Calculated properties

bare m-ZrO2(-111) surface, Si atom (in C3H9Si; bonded to 3 C, and to O of the surface) of reacted SiMe3(OMe) (split into C3H9Si (on O) and CH3O (on Zr)), coverage = 0.75/nm2 / r2SCAN+rVV10 (remark: other products may be lower) / minimum Si–C bond length: 1.86 Å / Si-C bond length (max): 1.87 Å / adsorbate–surface Si–O bond length: 1.65 Å / height relative to the topmost heavy atom of the surface before adsorption: 1.7 Å